First-principles data

## monoclinic Sr2ScNbO6 (space group C2/m, no. 12)
LDA results
remark: doubtful: it includes the strain energy of another functional's geometry
formation energy: -3.5 eV/atom

## tetragonal Li2CaOSe (space group P4/mmm, no. 123)
r2SCAN results
hole mass (harmonic mean over directions): 0.711 m_e

## BaAlGaPo4 (space group I222)
HSE06 results
remark: without LO-TO splitting
highest zone-center phonon: 294 cm-1

## rhombohedral Al4BP4Sb (space group R3m, no. 160), under 3 GPa pressure
HSE12 results
volume: 20 Å³/atom

## orthorhombic BaAu2P4 (space group Fddd, no. 70), (010) in-plane biaxial strain of -1%
N12 results
theoretical smallest direct gap: 0.680 eV

## rhombohedral SrZnC2O6 (space group R-3, no. 148), (10-10) in-plane biaxial strain of -0.75%
HSE06 results
theoretical smallest direct gap: 6.785 eV
energy relative to the unstrained cell: 0.532 meV/atom
mean in-plane stress, positive in tension: -0.977 GPa

## tetragonal Hf2NbSi (space group P4/mmm, no. 123)
PBEsol results
elastic constant C13: 98.03 GPa
elastic constant C33: 239.3 GPa
elastic constant C44: 74.31 GPa
Drude plasma energy (mean over directions): 4.302 eV
Drude plasma energy (in the basal plane): 4.660 eV
resistivity times mean free path, ρλ (mean over directions): 11.63 10⁻¹⁶ Ω m²

## hexagonal MgYCu2 (space group P6_3/mmc, no. 194)
PET-OMat-S (machine-learned potential) results
bulk modulus: 67 GPa

## tetragonal AgPt2Ga (space group I4/mmm, no. 139), constrained to the MgPt2Ga lattice
WC results
resistivity times mean free path, ρλ (in the basal plane): 13.28 10⁻¹⁶ Ω m²
resistivity times mean free path, ρλ (along c): 7.889 10⁻¹⁶ Ω m²

## tetragonal GaAl5P6 (space group P-4m2, no. 115), under 1 GPa pressure
LDA results
theoretical smallest direct gap: 1.409 eV

## trigonal Ge2SSe2Te (space group P3m1, no. 156)
rVV10 results
formation energy: -0.1 eV/atom

## orthorhombic cobalt monoaluminide (space group Pmmn, no. 59)
LDA results
magnetic moment: 0.0 μB/atom

## tetragonal AgGa3As2Se2 (space group P-4m2, no. 115)
HSE06 results
lattice constant a: 4.008 Å
lattice constant c: 12.00 Å
density: 5.385 g/cm³
mean distance to the nearest neighbour: 2.478 Å

## tetragonal LuCoPO (space group P4/nmm, no. 129)
LDA results
density of states within about 0.2 eV of the Fermi level: 0.388 states/eV per atom
spin polarisation near the Fermi level: 2.89 %
largest spin moment on one atom: 0.396 μB

## hexagonal LiVTe2 (space group P6_3/mmc, no. 194), +2% biaxial strain in (0001), no Poisson relaxation
LDA results
remark: without LO-TO splitting
highest zone-center phonon: 324 cm-1

## B1 gallium mononitride
HSE06 results
theoretical smallest direct gap: 4.224 eV
experimental value: GaN (P63mc): band gap 3.3 eV (0 K, direct)